FeBr3 (R-3), sheet, 1 layer
functional: DFT (LDA)
net spin moment: 1.2 μ_B/atom

metallic silver, (001) surface slab, about 10 Å thick, with Ti for the outermost Ag
functional: DFT-r2SCAN
net spin moment: 0.9 μ_B/atom

FeAlF5 (Immm), (100) surface, 7.2 Å film
functional: DFT-PBEsol
net spin moment: 0.6 μ_B/atom

Nb2TiMn3P6 (P-31m)
functional: DFT-PBE
net spin moment: 0.5 μ_B/atom